Calculated properties

- WMoSSe3 in P3m1: rev-vdW-DF2 V/N 19.9 Å3/atom